Computed values

DFT-HSE06 gives a rhombohedral PtRh2Ir(11-20) slab (R-3m, #166) (6.8-Å-thick slab) an electron work function of 4.8 eV.

DFT-r2SCAN predicts that a tetragonal Pd2Sc3Mg(110) slab (P4/mmm, #123) (4.7-Å-thick slab) has a mean density of states in a window of roughly ±0.2 eV centred on EF of 0.954 states/eV per atom.

DFT-PBEsol gives V2O3F3 (P1) a maximum local spin moment of 0.432 μB.

SevenNet-0 (machine-learned potential) predicts that tetragonal Ni5SbGe2S8 (I-4m2, #119) (long dopant–dopant distance) (remark: doubtful: it relaxed to a cell whose proportions differ from the given one's by over 8%) has a defect–defect interaction energy (negative if attractive) of -0.105 eV.

rSCAN gives the (010) surface of Sn2BiSbTe5 (Cm) (9.3 Å film) (remark: doubtful: it includes the strain energy of another functional's geometry) a γ_surf of 0.2 J m⁻².

PET-OMAD-S (machine-learned potential) gives MgY2 (Cmcm) a volume per atom of 28 Å^3/atom.

DFT-PBEsol predicts that a tetragonal Ba4SbTe2Br(100) slab (I4/mmm, #139) (6.9-Å-thick slab) has an electron affinity of 2.5 eV.

DFT-r2SCAN gives cubic MnTlCs2Cl6 (Fm-3m, #225) a bulk elastic modulus of 24 GPa.

DFT-PBEsol gives a neutral Fe vacancy in cubic AlFe2Si (Pm-3m, #221) (periodic cell with 32 atoms) a mean density of states in a window of roughly ±0.4 eV centred on EF of 0.783 states/eV per atom, an electron spin polarization in an energy window around EF of -24.50 %, a net spin magnetization integrated over the cell of 3.503 μB and a maximum local spin moment of 1.088 μB.

DFT-HSE06 gives Y substituting for Sc in Sc2S2Se (Immm) (1 in 18) an energy of substitution of -0.3 eV.

DFT-PBEsol predicts that orthorhombic Ni4Pt4FeMn2 (Immm, #71) has a net spin moment of 1.1 μB per atom.

TM predicts that the (100) surface of Y3Sc2InN6 (C2/m) (10.0 Å film) (remark: doubtful: it includes the strain energy of another functional's geometry) has a γ_surf of 2.6 J m⁻².